Computed values

With r²SCAN, we obtain for MoN2W (space group Pmm2) (-1.5% strain applied along the [100] axis) a longest distance from W to its first shell of neighbours of 2.185 Å and a mean transverse strain of 0.356 %.
With GGA-PBE, we obtain for MoNb3W4 (space group Cmm2) ((001)-plane biaxial strain: -2%) a longest distance from W to its first shell of neighbours of 3.240 Å and a strain normal to the (001) plane of 2.037 %.
With GGA-PBE, we obtain for NbW6 (space group Fmmm) (-0.5% uniaxial strain along [001]) a longest distance from W to its first shell of neighbours of 3.241 Å and a mean transverse strain of 0.150 %.
Calculations on MoS4W (space group C2/m) (at 1.5 GPa) with PBE+D3(BJ) yield a longest distance from W to its first shell of neighbours of 2.400 Å and a change in volume of -2.611 %.